Within HSE06, CuZnSeBr (Pmmn, no. 59) is found to have a calculated energy band gap of 1.29 eV.

NaCuO$_2$ (sodium cuprate(III)) (C2/m, no. 12) was studied in HSE06, where its calculated energy band gap equals 2.51 eV.

Within optB86b-vdW, RbNbOI4 (C2) is found to have a formation enthalpy of -1.23 eV atom⁻¹.

Within GGA-PBEsol, chalcopyrite CuBSe$_2$ (I$\bar{4}$2d, no. 122) (temperature: 300) is found to have a relative increase in κ$_L$ of the isotopically pure crystal over natural abundance at 300 K in PBEsol of 4.3 %.

Ag$_4$CuI$_4$Br (I$\bar{4}$, no. 82) was studied in r2SCAN+rVV10, where its magnetic moment equals 0.00 μB/atom.

Within r²SCAN, Sr3Ag2O4Cl2 (I4/mmm) is found to have an atomic volume of 17.5 A^3/atom.

Within linear response in PBEsol, SrPtN (P42/mmc) is found to have an electron-phonon coupling strength of 0.09.

Within r²SCAN, Tl$_5$Sn$_3$ (Cmcm, no. 63) is found to have a calculated density of 8.81 g cm⁻³, a cohesive energy per atom of 2.44 eV atom⁻¹ and a density of states at the Fermi level of 0.443 per eV per atom.

Within r²SCAN, Zr$_2$TcRhSb$_2$ (P$\bar{4}$m2, no. 115) is found to have a calculated density of 8.15 g cm⁻³, a cohesive energy per atom of 5.38 eV atom⁻¹ and a density of states at the Fermi level of 1.214 per eV per atom.

Within r²SCAN, CuAlSeS (I212121) is found to have a magnetic moment of 0.00 μB/atom.

Ca$_3$SiO (P6$_3$/mmc, no. 194) was studied in HSE06, where its formation enthalpy equals -1.45 eV atom⁻¹.

Within PET-OMAD, anharmonic (SCPH), static frequency at 300 K (on a structure that the potential relaxed and DFT didn't), ordered Rb$_{0.5}$K$_{0.25}$Na$_{0.25}$O (P$\bar{6}$m2, no. 187) (temperature: 300) is found to have a static frequency of the lowest Γ-point optical phonon at 300 K from SCPH with a machine-learned potential of 22 cm-1.

Within r2SCAN+rVV10, AlB$_5$P$_6$O$_{24}$ (P$\bar{4}$, no. 81) is found to have an ε$_s$ of 3.9.

Ag$_2$BeGeTe$_4$ (I$\bar{4}$, no. 82) was studied in DD-r2SCANH with spin-orbit coupling, where its DD-r²SCANH E$_g$(min. direct) − E$_g$(fundamental) equals 0.19 eV.

Ba$_3$MgGeN$_4$ (Pnna, no. 52) was studied in r2SCAN's bands fitted to HSE06's (with spin-orbit coupling), where its band-gap energy of the bands employed, from HSE06 with spin-orbit coupling (SOC) equals 2.37 eV.

Ge2Cl (P-3m1) was studied in r2SCAN+D4, where its magnetic moment equals 0.00 μB/atom.